compound & symmetry & system & functional & remark & result \\
\hline
Ru2Al3 & I4/mmm, tetragonal & - & r2SCAN+rVV10+SOC & - & V/N 13.4 A^3/atom \\
SrMgCd5 & I-4m2, tetragonal & - & r2SCAN meta-GGA & - & phonon-induced electrical resistivity parallel to the basal plane at 300 K 14.47 uOhm cm; ρ_ph(300 K) along c 12.40 uOhm cm; EPC constant λ 0.305; electron mean free path at 300 K 13.98 nm \\
La3Y2LuSe3S3 & Cm, monoclinic & - & DFT (PBEsol) & - & ΔH_f -2.06 eV/atom \\
TaRuIrRh & Pmmm, orthorhombic & - & r2SCAN meta-GGA & - & crystal density 16.45 g/cm³; mean distance to the closest neighbouring atom 2.736 Å; a-axis lattice constant 3.865 Å; lattice parameter b 3.873 Å; cell parameter along the c axis 3.892 Å; average distance from the Rh site to its 12 nearest neighbors 2.741 Å \\
NbRu3Co2 & P-6m2 & - & r2SCAN meta-GGA & - & ΔH_f 0.21 eV/atom \\
NbMo2CN2 & Amm2, orthorhombic & - & SevenNet-0 (machine-learned potential) & - & B_0 316 GPa \\
ordered Sn0.5Ge0.5S0.5Te0.5 & Cm, monoclinic & - & DFT (PBEsol) & - & lowest ω_opt(Γ) (< 0 if imaginary) 22.80 cm^-1 \\
Y2Cu2In & Immm, orthorhombic & in the unit cell of Y2Ir2In & r2SCAN meta-GGA & - & D(E) averaged from about 0.2 eV below to about 0.2 eV above E_F 0.727 states/eV per atom; direction-averaged Drude plasma frequency 4.105 eV; ρ_0λ averaged over transport directions 14.50 10⁻¹⁶ Ω m² \\
SrZnPdGe2 & I-4m2, tetragonal & - & PET-MAD-S 1.6 (machine-learned potential) & - & lowest ω_opt(Γ) (< 0 if imaginary) 41.50 cm^-1 \\
ordered In0.5Ga0.25Al0.25Sb0.5P0.5 & P1, triclinic & - & r2SCAN meta-GGA & - & electron effective mass m* 0.08 m₀ \\
LuScAs2O8 & I-4m2 & - & r2SCAN meta-GGA & without LO-TO splitting & highest-frequency Γ mode without LO–TO splitting 915 cm^-1 \\
ordered Sn0.5Si0.5Se2 & I-4, tetragonal & - & DFT (PBEsol) & doubtful & c-axis lattice thermal conductivity at 300 K 2.131 W/m-K \\
VCoAs & P4/nmm, tetragonal & - & PET-OMat-S (machine-learned potential) & - & ΔH_f -0.25 eV/atom \\
HfZrTaN3 & C2/c, monoclinic & - & vdW-DF3-opt2 & - & V/N 11.4 A^3/atom \\
SrGa2Ge2 & P-3m1, trigonal & - & HSE12 & - & D(E) averaged from about 0.2 eV below to about 0.2 eV above E_F 0.075 states/eV per atom \\
ScNi4Au & F-43m, cubic & - & r2SCAN meta-GGA & - & D(E) averaged from about 0.2 eV below to about 0.2 eV above E_F 0.939 states/eV per atom \\